When Ru₃Ir [P6₃/mmc] is calculated with vdW-DF-C09 (remark: doubtful: it includes the strain energy of another functional's geometry), the formation energy is -0.05 eV per atom.

When TiIr₂Cu [P4/mmm] is calculated with GGA-PBEsol, the mean atomic volume is 13.5 Å³/atom.

We ran LDA on UCo₂Pt₂Sn [P-4m2] (2/2 superlattice) (remark: doubtful: it includes the strain energy of another functional's geometry) and found that its formation energy is -0.28 eV per atom.

When Cs2BiSbTe4 [Pm] (2 + 2 superlattice) is calculated with HSE, the mean atomic volume is 40.2 Å³/atom.